Compound, Space group, Case, Theory, Remark, Result, expt.
gamma′-Pt3Al, -, "Li incorporated on the Pt sublattice, on 1 of 24 sublattice sites", hybrid DFT (HSE06), doubtful: it includes the strain energy of another functional's geometry, energy of substitution -0.52 eV, -
Ir1 Si2 Y2, -, "(100) film, ~13 Å thick, indexed on the ordered crystal's axes", HISS+SOC, -, vacuum work function 3.50 eV, -
K2Li3Br5, C2/m, "(010) surface, 6.3 Å film", r2SCAN+D4, -, conduction band minimum below the vacuum level 1.43 eV, -
monoclinic Ge1 O4 Sr2, P2_1/m, "(100) facet, slab thickness = 10.8 Å", AM05, -, calculated lowest direct band-gap energy E_dir 3.432 eV, -
Nb3Ga2C, P4132, "V substituting for Nb, 1 in 12", hybrid DFT (HSE06), doubtful: it includes the strain energy of another functional's geometry, energy of substitution 0.33 eV, -
rhombohedral C3 N2 Zr5, R-3m, "neutral interstitial H atom, 40-atom supercell, referenced to the pure elements", DFT (LDA), doubtful: it includes the strain energy of another functional's geometry, formation energy 0.55 eV, -
hexagonal Pb3 Te1 Zr5, P6_3/mcm, "Ta incorporated on the Zr sublattice (8-fold site), on 1 of 20 sublattice sites", DFT (r2SCAN), -, density of states within about 0.4 eV of the Fermi energy 0.492 states/eV per atom, -
orthorhombic Ir1 Mg1 P1, Pnma, "(100) facet, slab thickness = 6.4 Å", DFT-PBEsol, -, density of states within about 0.2 eV of the Fermi energy 0.494 states/eV per atom, -
BaTiH4, R-3m, -, PBEsol+DMFT, -, calculated band-gap energy 0.00 eV, -
LiCl, F-43m, "neutral Cl vacancy, 54-atom cell", DFT-PBEsol, -, cell spin magnetic moment 1 μ_B; largest atomic spin magnetic moment 0.038 μ_B, -
Au4GeSb3, Pm-3m, -, DFT-PBEsol, -, formation energy -0.01 eV per atom, -
Hf3RhCo2Al3, P-62m, -, SevenNet-0 (machine-learned potential), -, lowest optical phonon frequency at Γ (imaginary shown as negative) 60.22 cm-1, -
orthorhombic ordered Sn0.25Si0.25Ge0.5, Pmc2_1, -, LAK, -, calculated lowest direct band-gap energy E_dir 0.405 eV, -
zero-dimensional perovskite Cs4PbBr6, -, "Bi incorporated on the Pb sublattice, on 1 of 4 sublattice sites", DFT (r2SCAN), -, cell spin magnetic moment 1 μ_B; largest atomic spin magnetic moment 0.505 μ_B, -
tetragonal Ag1 Ca1 La1 Y1, P4mm, "(110) facet, slab thickness = 5.1 Å", hybrid DFT (HSE06), doubtful: it includes the strain energy of another functional's geometry, E_surf 0.65 J m-2, -
orthorhombic Al1 Pd5 Pt2, Pbam, "neutral interstitial N atom, 32-atom supercell, referenced to the pure elements", PET-OMat-S (machine-learned potential), -, formation energy 1.72 eV, -
orthorhombic Se2 Zr1, Pca2_1, -, rev-vdW-DF2, doubtful: it includes the strain energy of another functional's geometry, formation energy -1.25 eV per atom, -
tetragonal Au1 Ga5 Te8, P-42m, -, PBEsol+D3(BJ), doubtful: it includes the strain energy of another functional's geometry, formation energy -0.18 eV per atom, -
tetragonal Nb1 Ru2 Ti1, P4/mmm, "Ta incorporated on the Nb sublattice, on 1 of 8 sublattice sites", optB88-vdW, doubtful: it includes the strain energy of another functional's geometry, energy of substitution -0.37 eV, -
Zr4ZnGa, I422, -, DFT (r2SCAN), -, length of lattice vector a 6.927 Å; cell length c 5.034 Å, -
rock-salt BaO, Fm-3m, -, DFT (r2SCAN), -, calculated largest energy gap near the Fermi level 2.377 eV; calculated energy of the lowest unoccupied state relative to the highest occupied state 2.377 eV, "band gap = 3.98 eV (NaCl structure, 2 K, direct, at X)"
wolframite-type GaTaO4, P2/c, "Hg substituting for Ga, 1 in 4", WC, "doubtful: the moment doesn't fit the electron count, so bands are partly filled on this k-mesh", cell spin magnetic moment 0.706 μ_B; largest atomic spin magnetic moment 0.149 μ_B, -
tetragonal Ag1 La2 Sr1, P4mm, -, PET-OMAD-S (machine-learned potential), doubtful: it relaxed to a cell whose proportions differ from the given one's by over 8%, C11 43.06 GPa; C12 22.99 GPa; C13 20.65 GPa; C33 24.83 GPa; C44 -2.79 GPa, -
monoclinic C1 Ge11, C2, "(100) facet, slab thickness = 4.1 Å", DFT-PBEsol, -, vacuum work function 4.56 eV, -